HSE06@PBE predicts that Mg2AsCl (space group P3m1) (+2.4% biaxial strain in the (0001) plane, other dimensions held) has a calculated band gap of 2.06 eV. GGA-PBE gives Sn2P (space group I41/amd) (+2.25% (001) biaxial strain) a volume of 25.3 Å³ per atom. rev-vdW-DF2 predicts that indium monosulfide (space group C2/m) (ε_biax = +1% in the (001) plane, all other strains zero) has a hole mass (harmonic mean over directions) of 0.318 m_e. optB88-vdW gives BST50 (space group R3m) (-1.6% (0001) biaxial strain) a mean electron effective mass of 0.93 electron masses. GGA-PBE gives Na6AsPSe8 (space group P-4) a volume of 25.5 Å³ per atom. PET-OMat-S (machine-learned potential) predicts that InGa2Sb2As (space group Imm2) has a volume of 29.8 Å³ per atom. DFT-LDA gives LiGa3 (space group Pm-3m) a density of states within about 0.2 eV of the Fermi level of 0.324 states/eV per atom. rigid-ion Morse (force field) gives SrCaZr2O6 (space group I-42m) (remark: without LO-TO splitting) a highest zone-center phonon frequency of 950 cm⁻¹. DFT-LDA gives ZrTiGeSi3 (space group C2) (-2% biaxial strain in the (001) plane) a lattice constant a of 4.841 Å, a lattice constant b of 8.270 Å, a lattice constant c of 5.006 Å, a density of 5.594 g/cm³, a mean distance to the nearest neighbour of 2.586 Å and a shortest distance from Si to its first shell of neighbours of 2.568 Å. SevenNet-l3i5 (machine-learned potential) gives MgZn2Se3 (space group Imm2) a lowest optical phonon at the zone centre (negative if imaginary) of 60.00 cm⁻¹. GGA-PBE gives half-Heusler MnPtSb (remark: doubtful) a spin polarisation near the Fermi level of 65.65 %. GGA-PBEsol predicts that ordered Zr0.5Ti0.5O2 (space group I-4m2) has a volume of 12.8 Å³ per atom.